compound & symmetry & system & method & ionization potential [eV] \\
\hline
GeAs2Te4 & R-3m & sheet, 2 layers & rVV10 & 4.93 \\